First-principles data

Within rSCAN, Ta2MoOs [Fm-3m] is found to have a density of states N(E) averaged over approximately E_F ± 0.2 eV of 0.236 states/eV per atom and a Fermi velocity averaged over the Fermi surface of 5.264 10⁵ m/s. intermetallic FeCo2Ga3 [P4/mmm] (+1% equibiaxial strain in (001)) was studied in DFT (PBEsol), where its density of states N(E) averaged over approximately E_F ± 0.2 eV equals 0.660 states/eV per atom, its spin polarization P close to the Fermi level equals -24.86 %, its max. atomic spin moment m_s equals 0.219 μ_B and its mean in-plane stress σ_∥ (positive = tensile) equals 2.885 GPa. Within MS-PBEl, the barium zirconium palladium antimonide BaZrPd2Sb2 [P-3m1] (-3% equibiaxial strain in (0001)) is found to have a density of states N(E) averaged over approximately E_F ± 0.2 eV of 0.476 states/eV per atom, an E_strain of 25.90 meV/atom and a mean in-plane stress σ_∥ (positive = tensile) of -5.545 GPa. Within HSE12, intermetallic LiAg4 [Immm] is found to have a density of states N(E) averaged over approximately E_F ± 0.2 eV of 0.215 states/eV per atom. intermetallic IrPt5 [C2/m] (at 16 gigapascals) was studied in HSE06 hybrid DFT, where its density of states N(E) averaged over approximately E_F ± 0.2 eV equals 0.977 states/eV per atom. Eu2STe [P4/mmm] (+2% uniaxial strain along [100]) was studied in r2SCAN meta-GGA (remark: doubtful: the average over energy may be far from the value at the Fermi level itself, and can even change the other way), where its density of states N(E) averaged over approximately E_F ± 0.2 eV equals 1.745 states/eV per atom. intermetallic Pt2PdFe3 [P3m1] was studied in rMS-RPBEl, where its density of states N(E) averaged over approximately E_F ± 0.2 eV equals 0.799 states/eV per atom, its spin polarization P close to the Fermi level equals -54.75 % and its max. atomic spin moment m_s equals 3.123 μ_B. Within DFT (PBEsol), GaB4AsSb4 [Cm] (-3.6% biaxial strain in (001), no Poisson relaxation) is found to have a density of states N(E) averaged over approximately E_F ± 0.2 eV of 0.106 states/eV per atom, an E_strain of 36.07 meV/atom and a mean in-plane stress σ_∥ (positive = tensile) of -8.890 GPa. intermetallic Pd2In3 [P-3m1] (-3% equibiaxial strain in (10-10)) was studied in revTPSS, where its density of states N(E) averaged over approximately E_F ± 0.2 eV equals 0.290 states/eV per atom. intermetallic Zr2Au4Mg3 [P-3m1] was studied in r2SCAN+SOC, where its density of states N(E) averaged over approximately E_F ± 0.2 eV equals 0.448 states/eV per atom. the barium magnesium germanide BaMg2Ge2 [I4/mmm] was studied in LDA+U+SOC, where its density of states N(E) averaged over approximately E_F ± 0.2 eV equals 0.362 states/eV per atom. CrSeS [P3m1] (fixed VSeS cell) was studied in rev-vdW-DF2, where its density of states N(E) averaged over approximately E_F ± 0.2 eV equals 0.726 states/eV per atom, its Fermi velocity averaged over the Fermi surface equals 2.413 10⁵ m/s, its spin polarization P close to the Fermi level equals 80.67 %, its G_Hill equals 20.52 GPa, its polycrystalline Young's modulus (Hill) equals 52.82 GPa and its elastic stiffness constant C11 equals 119.8 GPa. PbNiO3 [Pm-3m] was studied in DFT (PBEsol), where its density of states N(E) averaged over approximately E_F ± 0.2 eV equals 0.590 states/eV per atom, its G_Hill equals 82.20 GPa, its polycrystalline Young's modulus (Hill) equals 214.5 GPa, its elastic stiffness constant C11 equals 302.4 GPa, its elastic stiffness constant C12 equals 122.9 GPa and its elastic stiffness constant C44 equals 77.52 GPa. intermetallic Li5AgCu [Imm2] was studied in DFT (PBEsol), where its density of states N(E) averaged over approximately E_F ± 0.2 eV equals 0.355 states/eV per atom. Within r2SCAN+SOC, La3AsS [P21/m] is found to have a density of states N(E) averaged over approximately E_F ± 0.2 eV of 0.872 states/eV per atom. Within r2SCAN+rVV10, TaCo4Al5 [P4/mmm] is found to have a density of states N(E) averaged over approximately E_F ± 0.2 eV of 0.394 states/eV per atom. the indium aluminum sulfide In2AlS4 [I-4] (fixed In2AlSe4 cell) was studied in MS-B86bl, where its density of states N(E) averaged over approximately E_F ± 0.2 eV equals 0.386 states/eV per atom. Within DFT (PBEsol), the calcium lanthanum rhodium oxide CaLa2RhO6 [R-3] (-2.25% equibiaxial strain in (0001)) (remark: doubtful: the average over energy may be far from the value at the Fermi level itself, and can even change the other way) is found to have a density of states N(E) averaged over approximately E_F ± 0.2 eV of 0.532 states/eV per atom. intermetallic HfPd4Al3 [R-3m] was studied in WC, where its density of states N(E) averaged over approximately E_F ± 0.2 eV equals 0.486 states/eV per atom. intermetallic Cu3Co5 [Pmm2] was studied in r2SCAN meta-GGA, where its density of states N(E) averaged over approximately E_F ± 0.2 eV equals 0.601 states/eV per atom, its spin polarization P close to the Fermi level equals -53.46 % and its max. atomic spin moment m_s equals 1.898 μ_B. Within GW (G0W0 from PBEsol), CsCl-type CoSi [Pm-3m] (-4.5% biaxial strain in the (001) plane) is found to have a density of states N(E) averaged over approximately E_F ± 0.2 eV of 0.636 states/eV per atom and a spin polarization P close to the Fermi level of 27.71 %. the iron boride Fe3B2 [P4/mbm] (at 3 gigapascals) was studied in DFT-LDA, where its density of states N(E) averaged over approximately E_F ± 0.2 eV equals 0.867 states/eV per atom, its spin polarization P close to the Fermi level equals -27.15 % and its max. atomic spin moment m_s equals 1.702 μ_B. Within r2SCAN meta-GGA, intermetallic Ta4Mo3Ir [Pmmm] is found to have a density of states N(E) averaged over approximately E_F ± 0.2 eV of 0.537 states/eV per atom. IrCoCu2Al6 [P3m1] was studied in SCAN, where its density of states N(E) averaged over approximately E_F ± 0.2 eV equals 0.246 states/eV per atom. Within r2SCAN meta-GGA, the barium palladium antimonide BaPd2Sb2 [I4/mmm] (+1.2% [100] uniaxial strain) is found to have a density of states N(E) averaged over approximately E_F ± 0.2 eV of 0.404 states/eV per atom, an E_strain of 1.055 meV/atom and a longitudinal stress in uniaxial tension (+) or compression (−) of 1.164 GPa. intermetallic Rh7Sn [Fm-3m] was studied in r2SCAN meta-GGA, where its density of states N(E) averaged over approximately E_F ± 0.2 eV equals 0.961 states/eV per atom. Within r2SCAN meta-GGA, intermetallic RuCo6Ag3 [P3m1] (under uniaxial strain of +3.6% in the [1-100] direction, other dimensions fixed) is found to have a density of states N(E) averaged over approximately E_F ± 0.2 eV of 0.750 states/eV per atom, a spin polarization P close to the Fermi level of -42.10 % and a max. atomic spin moment m_s of 1.960 μ_B. BaAgInGa2 [Imm2] was studied in WC, where its density of states N(E) averaged over approximately E_F ± 0.2 eV equals 0.406 states/eV per atom. L12 TiPd3 [Pm-3m] (-3% biaxial strain in the (111) plane, other dimensions held) was studied in HSE06 hybrid DFT, where its density of states N(E) averaged over approximately E_F ± 0.2 eV equals 0.230 states/eV per atom and its Fermi velocity averaged over the Fermi surface equals 4.148 10⁵ m/s. Ta2Se3 [P21/m] (+3% biaxial strain in the (001) plane) was studied in r2SCAN meta-GGA, where its density of states N(E) averaged over approximately E_F ± 0.2 eV equals 0.391 states/eV per atom, its E_strain equals 11.28 meV/atom and its mean in-plane stress σ_∥ (positive = tensile) equals 2.845 GPa. Within HSE12s, intermetallic Nb7Cr [I4/mmm] is found to have a density of states N(E) averaged over approximately E_F ± 0.2 eV of 1.110 states/eV per atom. Within r2SCAN meta-GGA, VCuZn2 [P4/mmm] (remark: not the ground state) is found to have a density of states N(E) averaged over approximately E_F ± 0.2 eV of 0.362 states/eV per atom, a Fermi velocity averaged over the Fermi surface of 5.008 10⁵ m/s, a spin polarization P close to the Fermi level of -67.50 % and a max. atomic spin moment m_s of 1.813 μ_B.